Computed values

formula; space group; system; functional; remark; result
monoclinic V2Al3; C2/m, No. 12; Ge substituting for Al (14-fold site), x_Ge = 16.7%; DFT-r2SCAN; -; "lattice constant a 9.025 Å; lattice constant b 3.428 Å; lattice constant c 6.343 Å; mean distance from the doped site to its 14 nearest neighbours 2.848 Å; change in volume per atom -0.787 %"
orthorhombic Pd5Ni7; Cmmm, No. 65; -; DFT-PBEsol; -; volume 12.3 Å³ per atom
monoclinic CaPd4Au8; C2/m, No. 12; -; DFT-HSE06; -; density of states within about 0.4 eV of the Fermi level 0.256 states/eV per atom
tetragonal Ti2PdSi2(100) surface; P4/mbm, No. 127; 6.2 Å thick layer; MS-B86bl; doubtful: it includes the strain energy of another functional's geometry; surface energy 2.09 J/m²
tetragonal Cd4SSe2Te(100) surface; I-42m, No. 121; 12.2 Å thick layer; DFT-PBEsol; doubtful: the cell's symmetry or starting geometry may have kept it from a lower structure; surface energy 0.66 J/m²
monoclinic Ga5AlAsSb5; Pm, No. 6; B substituting for Ga (site 5 of 5), 1 out of 20; DFT-HSE06; -; substitution energy 2.39 eV
monoclinic Hg2AlIn7Sb8Te2; Pm, No. 6; -; PET-OMAD-S (machine-learned potential); -; formation energy -0.09 eV per atom
trigonal Al6P2As3Sb; P3m1, No. 156; neutral P antisite on the Sb site, supercell of 48 atoms; DFT-r2SCAN; -; "mean outward shift of the defect site's first shell of neighbours -0.186 Å; largest shift of a host atom 0.219 Å"